compound, space group, method, remark, net magnetization [μB per atom]
monoclinic BaSCNCl, P21/m, HSEsol, -, 0.00
trigonal W4Nb5, P-3m1, DFT-r2SCAN, -, 0.00
cubic zirconium oxide, Fm-3m, DFT-r2SCAN, -, 0.00
cubic ZnCa7F16, Fm-3m, PBE0, -, 0.00
orthorhombic Cu13Si2, Cmcm, DFT-r2SCAN, -, 0.00
orthorhombic AgSbTe, Pnma, DFT-r2SCAN, -, 0.00
MgZr3N4, I4/mmm, r2SCAN+rVV10, -, 0.00
tilasite (CaMgAsO4F), -, r2SCAN+rVV10, -, 0.00
HfZr2N, C2221, DFT-r2SCAN, -, 0.00
orthorhombic AlCu2Se3, Imm2, r2SCAN+rVV10, -, 0.00
orthorhombic Ni3V3Nb6C2, Imm2, DFT-r2SCAN, -, 0.00
cubic Laves phase Cr2Hf, -, DFT-r2SCAN, -, 0.00
monoclinic ZrRb2Se3, C2/c, r2SCAN+rVV10, -, 0.00
monoclinic Pt15OsB16, Cm, DFT-r2SCAN, -, 0.00
tetragonal MoZrN, P4/nmm, OFR2, -, 0.00
Gd2S3-type yttrium(III) oxide, -, DFT-r2SCAN, -, 0.00
hexagonal Mo3ThCdO12, P63/m, DFT-r2SCAN, -, 0.00
Ta7S12, C2/m, r2SCAN+D4, the magnetic order is undecided, 0.03
orthorhombic In3PTe2Se, Pmn21, r2SCAN+rVV10, -, 0.00
triclinic NiBi17Y6O36, P1, DFT-r2SCAN, the magnetic order is undecided, 0.05
orthorhombic MoNbB, Cmcm, DFT-r2SCAN, -, 0.00
hexagonal In3Pt2Sc3, P-62m, r2SCAN+rVV10, -, 0.00
monoclinic CrNaSi2O6, C2/c, r2SCAN+U, the magnetic order is undecided, 0.30
monoclinic Sb24BAs7S48, Cm, r2SCAN+D4, -, 0.00